First-principles data

Ni$_{2}$Ag$_{3}$ (R$\bar{3}$m)
functional: MACE-MPA-0 (machine-learned potential)
V/N: 15 Å³/atom

ordered Cd$_{0.2}$Zn$_{0.8}$S$_{0.8}$Se$_{0.2}$ (Imm2)
functional: r²SCAN
hole effective mass (harmonic mean over directions): 0.421 m0

PtAg$_{2}$CuAl$_{4}$ (P3m1)
functional: vdW-DF-C09
enthalpy of formation: -0.3 eV atom⁻¹

ordered Sc$_{0.5}$In$_{0.5}$N (R3m)
functional: HSE
computed minimum direct band gap: 1.938 eV